Computed values

At the r2SCAN on HSE06 geometries level, the Ru interstitial (Ru_{i}) in monoclinic hafnium dioxide (charge +1, spin 1/2, about Ci symmetry, nucleus: Hf with 7 O at 2.04 to 2.24 Å, 7.03 Å from the atom with the most spin, mean of 2 alike) (remark: hardly checked against measurements for such a metal; the isotropic part lacks core polarization) shows an isotropic hyperfine coupling constant of ¹⁷⁷Hf of 1.74 MHz and a ¹⁷⁷Hf anisotropic hyperfine parameter b (A∥ = a + 2b) of 0.07 MHz.